| formula | symmetry | case | method | remark | result |
|---|---|---|---|---|---|
| CuZrGe | No. 189 | - | HSE06 | - | density of states within about 0.2 eV of the Fermi level 0.434 states/eV per atom |
| BiZn4CsAs2 | No. 123 | uniaxially strained by -2% along [001] | PBEsol | - | density of states within about 0.2 eV of the Fermi level 0.138 states/eV per atom; energy relative to the unstrained cell 1.205 meV/atom; uniaxial stress, positive in tension -0.742 GPa |
| TaYGe | No. 129 | - | PBEsol | doubtful: the average over energy may be far from the value at the Fermi level itself, and can even change the other way | density of states within about 0.2 eV of the Fermi level 0.989 states/eV per atom |
| PbAlMn2 | No. 107 | keeping the Mn2AlGe lattice | AM05 | - | density of states within about 0.2 eV of the Fermi level 0.611 states/eV per atom; mean Fermi velocity 2.053 10⁵ m/s |
| SnFe2Ge | No. 123 | - | LDA | - | density of states within about 0.2 eV of the Fermi level 0.623 states/eV per atom; shear modulus (Hill average) 58.24 GPa; Young's modulus (Hill average) 158.9 GPa; elastic constant C11 269.2 GPa; elastic constant C12 182.2 GPa; elastic constant C13 134.0 GPa |
| Ir3Co2Ti3 | No. 189 | uniaxially strained by -2.4% along [0001] | PBEsol | - | density of states within about 0.2 eV of the Fermi level 0.980 states/eV per atom; energy relative to the unstrained cell 6.407 meV/atom; uniaxial stress, positive in tension -6.233 GPa |
| CuZr4Hf | No. 123 | - | LDA+SOC | - | density of states within about 0.2 eV of the Fermi level 1.226 states/eV per atom |
| L11 CuPt | - | - | TM | - | density of states within about 0.2 eV of the Fermi level 0.418 states/eV per atom; mean Fermi velocity 7.538 10⁵ m/s |
| Ta2Nb2AsSb3 | Pmm2 | - | MGGAC | - | density of states within about 0.2 eV of the Fermi level 0.207 states/eV per atom |
| WIr5 | Cmmm | - | PBEsol | - | density of states within about 0.2 eV of the Fermi level 0.650 states/eV per atom; shear modulus (Hill average) 230.6 GPa; Young's modulus (Hill average) 574.5 GPa; Poisson's ratio (Hill average) 0.246; longitudinal speed of sound in a polycrystal 5.550 km/s; transverse speed of sound in a polycrystal 3.222 km/s |
| In4BAs3Sb2 | R3m | - | WC | - | density of states within about 0.2 eV of the Fermi level 0.079 states/eV per atom |
| TiPtNiZn | I-4m2 | -2.25% uniaxial strain along [100] | WC | doubtful: the average over energy may be far from the value at the Fermi level itself, and can even change the other way | density of states within about 0.2 eV of the Fermi level 0.634 states/eV per atom |
| Hf2CO | No. 141 | - | HSE12s+SOC | - | density of states within about 0.2 eV of the Fermi level 0.262 states/eV per atom |
| A15 wolfram | - | - | r2SCAN+SOC | - | density of states within about 0.2 eV of the Fermi level 0.332 states/eV per atom |
| RuNiSrGe2 | No. 119 | -1.5% (001) biaxial strain | rMS-RPBEl | - | density of states within about 0.2 eV of the Fermi level 0.312 states/eV per atom; energy relative to the unstrained cell 4.665 meV/atom; mean in-plane stress, positive in tension -2.722 GPa |
| W3Ru2CN4 | No. 156 | keeping the Ti2W3CN4 lattice | AM05 | - | density of states within about 0.2 eV of the Fermi level 0.497 states/eV per atom |
| Pt3HfSc2 | No. 71 | - | HISS | - | density of states within about 0.2 eV of the Fermi level 0.363 states/eV per atom |
| InZnScLu | No. 139 | +1.5% (110) biaxial strain | HSE06 | - | density of states within about 0.2 eV of the Fermi level 0.523 states/eV per atom; energy relative to the unstrained cell 2.588 meV/atom; mean in-plane stress, positive in tension 1.216 GPa |
| GaSc2C | No. 160 | - | rMS-RPBEl | - | density of states within about 0.2 eV of the Fermi level 0.505 states/eV per atom; mean Fermi velocity 3.199 10⁵ m/s |
| Sn2Si2Ge | No. 160 | -2.4% [0001] uniaxial strain, lateral dimensions fixed | OFR2 | - | density of states within about 0.2 eV of the Fermi level 0.034 states/eV per atom |
| NiLa2Si3 | No. 25 | - | LDA | - | density of states within about 0.2 eV of the Fermi level 0.453 states/eV per atom |
| B20 NiSi | P213 | - | PBEsol | - | density of states within about 0.2 eV of the Fermi level 0.332 states/eV per atom |
| MgAuPd | No. 107 | - | r2SCAN | - | density of states within about 0.2 eV of the Fermi level 0.316 states/eV per atom; mean Fermi velocity 8.536 10⁵ m/s; Drude plasma energy (mean over directions) 6.447 eV; Drude plasma energy (in the basal plane) 6.046 eV; Drude plasma energy (along c) 7.181 eV; resistivity times mean free path, ρλ (mean over directions) 11.34 10⁻¹⁶ Ω m² |
| AlHfZr6 | No. 187 | keeping the Ti6HfAl lattice | PBEsol | - | density of states within about 0.2 eV of the Fermi level 0.584 states/eV per atom |